Calculated properties

bare bixbyite In2O3(111), surface In atom (bonded to 5 O, and to Cl of the adsorbate; 0.8 Å below the adsorbate-free surface's top heavy atom) beside reacted ZrCl4 (split into Cl3Zr (on In and O) and Cl (on In)), coverage 0.56 per nm²
functional: r2SCAN ΔSCF on r2SCAN+rVV10 geometries
remark: its lab check passed, but had no case like this; other products may be lower
In 3d5/2 chemical shift referenced to the substrate's own In 3d5/2 line: -0.08 eV
In 3d5/2 initial-state shift vs. the substrate line: -0.18 eV
In 3d5/2 core-level shift from the substrate line (final-state part only): 0.10 eV